Computed values

At the DFT (r2SCAN) level, BaSr2As2 (space group P-3m1) shows a CBM effective mass of 0.67 m₀.